Calculated properties

Ga-Zn-O in the amorphous phase (Ga:Zn at. ratio 5:1), Ga atom (with a share of the trapped electrons; neighbours O at 1.92, 1.94 and 1.97 Å; nearest metal Ga at 2.48 Å; 1.56 Å from the defect) at an O vacancy with one H 2.9 Å away (charge -1; as H on metal; the missing O was bonded to 3 Ga; the metals nearest to the vacant site are Ga at 1.6 Å, Ga at 1.6 Å, Ga at 2.1 Å, Ga at 3.4 Å and Ga at 3.4 Å) by HSE06 ΔSCF on r2SCAN geometries (remark: not checked against measurements; a learned potential made the glass; metals trap two of the electrons; without the cell's charged background, about 0.2 eV higher per unit of positive charge) => core-level Ga 2p binding-energy shift (relative to its element's mean in the defect-free film) -0.62 eV
C-type yttrium sesquioxide, complex of a substitutional fluorine impurity at the oxygen site and a substitutional calcium impurity at the yttrium site, charge -1, spin 1/2, on the Y site with 6 O at a mean 2.28 Å, about C1 symmetry, nucleus: Y with 6 O at 2.24 to 2.38 Å, 3.82 Å from the atom with the most spin by HSE06 => net spin on the atom (in its Voronoi cell) 0.137 electrons, net s spin on the atom (in its PAW sphere) 0.006 electrons, net p spin on the atom (in its PAW sphere) 0.020 electrons, net d spin on the atom (in its PAW sphere) 0.061 electrons, net f spin on the atom (in its PAW sphere) 0.004 electrons
fluorinated monoclinic ZrO2(-111), with 18.0 F per nm², top Zr atom (originally bonded to 6 F; already out on the surface, 6.4 Å from its lattice site) carrying 4 C2H5 (the surface has 4 F fewer), in a rebuilt form of the surface, 1.33 nm² cell by r2SCAN+rVV10 (remark: includes a rearrangement of the surface; the surface has many rebuilt forms, and lower ones may exist; the surface is metastable, as it has a lower form) => Bader charge of the Zr atom 2.21 e, total Bader charge of the ligands -1.82 e, outward displacement of the Zr atom 0.19 Å, length of the Zr atom's shortest bond to the surface 2.14 Å, number of the Zr atom's remaining bonds to the surface 1
SiF$_2$ on the (111) surface of platinum by RPBE//rev-vdW-DF2 (remark: the same calculation in rev-vdW-DF2 missed its lab check) => adsorption energy (negative if bound) -2.76 eV, formation energy (against HF(g), SiH4(g) and H2(g)) -3.65 eV
Ru(10$\bar{1}$0) with a terrace F density of 1.1 per nm², etch step *RuO2F + *F → RuO2F2(g) (the Ru is an adatom, and takes F from the terrace), 0.92 nm² cell by r2SCAN+rVV10 (remark: not checked against measurements; its electronic state is in doubt; r2SCAN+rVV10's magnetism here may be an artefact) => desorption energy of the gaseous product 6.05 eV
In-Ga-O in the amorphous phase (In:Ga at. ratio 3:1), In atom (bonded to 5 O and 1 H; to 5 O without the defect; 2.32 Å from the defect) at an O vacancy holding one H (charge -1; as H on metal; the missing O was bonded to 4 In; nearest metals In at 1.7 Å, In at 2.3 Å, In at 2.4 Å, In at 2.7 Å and In at 3.2 Å) by LAK on r2SCAN geometries (remark: such values missed their lab check, which had only other elements; a learned potential made the glass; it may ionize in a larger cell; metals trap two of the electrons, and in HSE06 such forms are almost never as stable as charge +1; the sign means little, as η is near 1) => quadrupole coupling C_Q of ¹¹⁵In -161 MHz
Ge(111), with one H on each top Ge atom, etch step H(g) → H (on the site's neighbour Ge), with the surface's Ge-Ge parted (the first reaction of H• near the Ge-Ge back bond of (*Ge)3GeH), 1.25 nm² cell by r2SCAN+rVV10 (remark: its k-points omit Γ, so the gap may be too wide) => highest occupied level of the slab (before the step, relative to vacuum) -4.69 eV, lowest unoccupied level of the slab (before the step, relative to vacuum) -3.21 eV
gas-phase dissociative ionization e⁻ + V(NtBu)H3 → VH3 + NtBu⁺ (rearranged) + 2 e⁻ by B2GP-PLYP-D3(BJ)//ωB97X-D3(BJ) (remark: not checked against measurements; the double hybrid and the other functionals disagree) => thermochemical threshold energy at 0 K 11.22 eV
In-Zn-O in the amorphous phase (In:Zn at. ratio 1:2), O atom (bonded to 1 In and 3 Zn; 2.11 Å from the defect) at an O vacancy (charge +2; the missing O was bonded to 4 Zn; nearest metals Zn at 2.0 Å, Zn at 2.1 Å, Zn at 2.3 Å, Zn at 2.5 Å and Zn at 3.5 Å) by r2SCAN (remark: not checked against measurements; a learned potential made the glass; includes a lasting rearrangement of the glass; without the cell's charged background, about 0.2 eV higher per unit of positive charge; with the core hole its sign may differ) => initial-state O 1s binding-energy shift (relative to its element's mean in the defect-free film) 0.54 eV, initial-state O 1s binding-energy shift (relative to the same atom without the defect) 0.28 eV
the gas-phase protolysis SiH3N(CH3)2 + (CH3)3CNH2 → SiH3NHC(CH3)3 + HN(CH3)2 by ωB97X-D3(BJ) => reaction entropy at 298 K and 1 bar -3.0 J/(mol K), zero-point contribution to the reaction enthalpy 0.9 kJ/mol
OH-terminated α-cristobalite SiO$_2$(101) with 4.9 single Si-OH groups per nm², band of the bend of CH bonded to two C and Hf (mixed with the C-C stretch of CH bonded to two C and Hf; the 2nd highest in wavenumber of 7 such; 2 modes per cell) at the reacting site after the step O-H* + Hf(MeCp)2Me(OMe) → O-Hf(MeCp)Me(OMe)* + MeCpH, 1.6 nm² cell by PBEsol (remark: not checked against measurements; the product may have lower forms) => infrared intensity (per cell, field normal to the surface) 0.1 km/mol
amorphous InGaZnO$_4$ (a-InGaZnO$_4$), O atom (neighbours Ga at 1.85 Å (which has 4 O), Zn at 1.99 Å (4 O), Zn at 2.00 Å (4 O), In at 2.44 Å (5 O); 1.94 Å from the defect) at an O vacancy (charge +2; the missing O was bonded to 1 In and 2 Zn; nearest metals Zn at 2.0 Å, In at 2.2 Å, Zn at 2.4 Å, Ga at 2.7 Å and Ga at 2.7 Å) by r2SCAN (remark: such values missed their lab check; a learned potential made the glass) => quadrupole coupling C_Q of ¹⁷O -1.49 MHz, field-gradient asymmetry η 0.40
the reaction RuCl2* → RuCl* + Cl* on Ru/Si-terminated CsCl-type RuSi(110) precovered with 14.4 Si per nm², 0.97 nm² cell by optB88-vdW//rev-vdW-DF2 (remark: this method puts whole depositions too far uphill; the surface itself rearranges; an adsorbed state may be short-lived) => reaction energy (each species adsorbed separately) -0.52 eV
reaction Ni(CH2CHCH2)(Cp)* → Ni(CH2CHCH2)* + (Cp)* on Ni/Si-terminated NiSi(111) precovered with 7.8 Ni per nm², 1.16 nm² cell by harmonic transition-state theory on rev-vdW-DF2 (remark: this method missed its lab check on clean surfaces' barriers; only an estimate, as no saddle converged; may be too fast, as any rise to the separated fragments isn't counted) => log10 of the reaction probability per collision from the gas (300 °C) 0.0
rutile (TiO$_2$)_12 cell with B occupying 3 of the Ti sites and 1 of the interstitial sites, lowest arrangement found, stress-free, space group P1, the ideal rutile cell's axes a ≤ b by r2SCAN+rVV10 (remark: not checked against measurements; the rutile cell is partly reconstructed; the rutile cell can't hold a distortion that may lower it; the cell is polar, so this may be a frozen ferroelectric's response; undoped rutile TiO2 comes out much too soft; includes local shifts around the defects) => ionic polarization from formal charges 39.8 μC/cm²
Ga-Zn-O in the amorphous phase (Ga:Zn at. ratio 1:2), Ga atom (bonded to 5 O at 1.83 to 2.24 Å), defect-free, quenched sample 4 by r2SCAN with semicore states (remark: such values missed their lab check; a learned potential made the glass) => quadrupole coupling C_Q of ⁷¹Ga 23.1 MHz